compound  symmetry  system  theory  remark  result  measured
Sr2Bi2S7  Imma, No. 74  at 2 GPa  r2SCAN  doubtful: the cell's symmetry or starting geometry may have kept it from a lower structure  unit-cell parameter a 10.27 Å; cell length b 10.79 Å; length of lattice vector c 10.25 Å; density 4.785 g/cm^3; average nearest-neighbour interatomic distance 2.640 Å; smallest first-neighbour distance of sulfur 2.431 Å  -
Al2Te3  I41md, No. 109  -  mBEEF  -  calculated band-gap energy 2.32 eV  Al2Te3 (phase not stated): band gap 2.5 eV
HfVSi4C6  Cm, No. 8  -  PBEsol  -  R(589 nm) 35.88 %; real refractive index (589 nm) 3.863; optical extinction coefficient at a wavelength of 589 nm 0.672; real refractive index (193 nm) 2.025; optical extinction coefficient at a wavelength of 193 nm 1.787  -
Rh3Ni  P63/mmc  -  PBEsol+DMFT  -  largest local d moment surviving at long times in the paramagnet 0.311 Bohr magnetons; largest instantaneous d-electron local moment 1.304 Bohr magnetons; effective mass enhancement 1.491  -
Ge4S2SeTe  P4/mmm, No. 123  -  PBEsol  -  calculated band-gap energy 0.00 eV  -
Ir7Co  Fm-3m, No. 225  -  HSE06  -  magnetic moment 0.35 Bohr magnetons per atom  -
BaCoSeSO8  Cm  spins up-up-down  LDA  -  calculated band-gap energy 0.00 eV  -
LaNi2SiN  Cmcm, No. 63  -  HSE06  -  calculated band-gap energy 0.00 eV  -
HfZr3Si2C6  P3m1, No. 156  -  rMS-RPBEl  doubtful: it includes the strain energy of another functional's geometry  E_form -0.10 eV/atom  -
Pt2In  P63/mmc  -1% biaxial strain in the (0001) plane  MACE-MPA-0 (machine-learned potential)  -  strain energy 3.949 meV per atom; direction-averaged in-plane stress σip (positive for tension) -3.740 GPa  -
TiSHCl  R3m  +1.6% biaxial strain in the (0001) plane  TM  -  CBM effective mass 1.97 m₀  -
Ag2CdGeTe3Se  Cm  -  evGW0@r2SCAN  -  calculated band-gap energy 0.35 eV  -
HfW2S8  P-3m1  -  r2SCAN+D3(BJ)  -  CBM effective mass 0.79 m₀  -
K3SeO4F  I4/mcm, No. 140  strained +2.25% in shear between [100] and [001]  PBEsol  -  calculated band-gap energy 4.09 eV  -
BaLaMn2S5  P4/mmm, No. 123  (001) plane strained biaxially by +1.5%  r2SCAN  -  D(E) averaged from about 0.2 eV below to about 0.2 eV above EF 0.145 states/eV per atom; spin polarisation near the Fermi level 95.15 %; highest spin moment of any atom 3.972 Bohr magnetons  -
MgSnBi2  P4/mmm, No. 123  cell parameters taken from CdSnBi2  r2SCAN  -  average nearest-neighbour interatomic distance 3.273 Å; average Mg-site bond length (10 nearest neighbors) 3.326 Å  -